crystal  space group  system  method  remark  VBM depth below vacuum [eV]
BeZn$_{2}$Te$_{3}$  Imm2  (100) slab, thickness t = 8.4 Å  MS0  -  5.4
Mo2SSe2Te  -  Sb substituting for Te in a sheet, 25% Sb  TASK  doubtful  5.3
TaIrO$_{4}$  C2/m  (100) slab, thickness t = 5.9 Å  HSE06 hybrid DFT  -  7.5
ZnAlPS  R3m  (11-20) surface, 9.6 Å film  HSE06 hybrid DFT  -  6.3
Hf$_{2}$ZrSe$_{4}$Te$_{2}$  Cm  freestanding sheet, 1-layer  HSE06+D3  -  5.3
Rb$_{2}$NaMnF$_{6}$  -  (100) slab, approx. thickness 12 Å, H instead of the outermost F  HSE12  -  5.0
YHBrI  R3m  freestanding sheet, 3 monolayers  rev-vdW-DF2  doubtful  6.4
VPt4S3Se7  Cm  sheet, 1 layer  rVV10  doubtful  5.1
AcAt3  -  (0001) film, about 12 Å thick, with I for the outermost At  sX-LDA  -  6.2
CaTiF$_{6}$  C2/m  (010) slab, thickness t = 11.6 Å  r2SCAN meta-GGA  -  9.2
Cd3Zn2Se2Te3  Imm2  (100) surface, 6.5 Å film  r2SCAN+rVV10  -  5.4
HfP$_{2}$O$_{6}$F$_{2}$  P-3m1  freestanding sheet, 2 monolayers  HSE06+D3  -  9.2